Computed values

crystal & space group & case & functional & remark & electron effective mass [m_e] \\
\hline
NaAu3TiTe4 & P-43m & - & PBEsol & - & 0.28 \\
SbAlI$_6$ & C2/m, No. 12 & - & r2SCAN+rVV10 & - & 1.20 \\
Ag$_2$SrF$_8$ & I422, No. 97 & - & PBEsol & - & 3.03 \\
In3Al2B3P8 & P222 & - & MS-B86bl & - & 0.29 \\
Bi$_2$O$_2$S (bismuth oxysulfide) & Pnnm, No. 58 & - & rSCAN & - & 0.22 \\
TlRhVLi & F-43m, No. 216 & - & sX-LDA & - & 3.25 \\
pyrochlore bismuth stannate & Fd-3m, No. 227 & under biaxial strain of -2% in the (110) plane & r²SCAN & - & 0.39 \\
Zr$_2$ScLiO$_6$ & R3, No. 146 & - & HSE06 & - & 1.89 \\
PtZrS$_4$ & C2/m, No. 12 & - & TASK & - & 0.87 \\
Sn$_2$CaTe$_3$ & P-3m1, No. 164 & under biaxial strain of -1% in the (0001) plane & LDA & - & 0.15 \\
alpha-germanium selenide & Pnma, No. 62 & -1.5% strain applied along the [010] axis & rev-vdW-DF2 & - & 0.22 \\
beta-silver gallium oxide & - & under biaxial strain of +0.5% in the (100) plane & r²SCAN & - & 0.23 \\
SnTiF6 & Fm-3m & - & LDA & - & 2.95 \\
C$_{21}$H$_{12}$OSe$_2$ & P2/c, No. 13 & - & r2SCAN+D3(BJ) & - & 2.71 \\
Rb$_2$GeClBr$_5$ & I4mm, No. 107 & under biaxial strain of +2.4% in the (001) plane & PBEsol & - & 0.35 \\
ordered PbS$_{0.5}$Se$_{0.5}$ & R3m, No. 160 & - & LDA (VWN) & doubtful & 0.30 \\
cubic silver tantalate & - & in the KTaO$_3$ lattice & LDA (VWN) & - & 0.32 \\
C$_{18}$H$_{10}$Se$_2$ & P2$_1$/c, No. 14 & - & r2SCAN+D3(BJ) & doubtful & 3.61 \\
CaAl$_2$S$_4$ (calcium thioaluminate) & I422, No. 97 & -0.8% strain applied along the [100] axis & r²SCAN & doubtful & 0.55 \\
SnO (tin monoxide) & Pmn2$_1$, No. 31 & - & mTASK & - & 0.36 \\
C2N2S2Se & Pnma & at 0.5 GPa & rVV10 & - & 0.73 \\
C$_6$H$_4$BBrO$_2$ & C2/c, No. 15 & -2.25% biaxial strain in (001), no Poisson relaxation & rVV10 & - & 1.34 \\
Na4Al4As3P & P1 & - & r²SCAN & - & 0.35 \\
BaSnZrTiO6 & P4mm & -2.25% biaxial strain in the (001) plane & r²SCAN & - & 0.87 \\
PbCdS2 & P3m1 & at 2 GPa & r²SCAN & - & 0.41 \\
TlY$_2$RbSe$_4$ & P-6m2, No. 187 & - & PBEsol & - & 0.65 \\
NaAu3ZrTe4 & P-42m & -3.6% biaxial strain in the (100) plane, other dimensions held & LDA & - & 0.36 \\
AgMgRbTe$_2$ & I-4m2, No. 119 & - & HSE06 & - & 0.19 \\
SnCdCs$_2$TeSe$_3$ & Cmm2, No. 35 & - & r²SCAN & - & 0.86 \\
C$_9$H$_6$CrO$_3$ (benzene chromium tricarbonyl) & P2$_1$/m, No. 11 & at 3 GPa & TASK & - & 2.54 \\
Cs$_2$GeTe$_2$ & Ibam, No. 72 & - & PBEsol & - & 1.03 \\
ordered In$_{0.25}$Al$_{0.75}$P & P-4m2, No. 115 & - & r²SCAN & doubtful & 0.33 \\